tetragonal CHN (at 1 GPa) was studied in MGGAC (remark: doubtful), where its harmonic mean of the directional hole effective masses equals 2.617 mₑ.

Within PET-OMat-S (machine-learned potential), LaYNi4Si4 (Cmmm) is found to have a bulk modulus B of 126 GPa.

Pd3Fe7 (No. 12) was studied in PET-OMat-S (machine-learned potential), where its E_f equals 0.05 eV atom⁻¹.

C8H8BrNO2 (No. 4) (at 2 GPa) was studied in rVV10 (remark: without LO-TO splitting), where its maximum zone-center phonon frequency (no LO-TO splitting) equals 3498 cm⁻¹.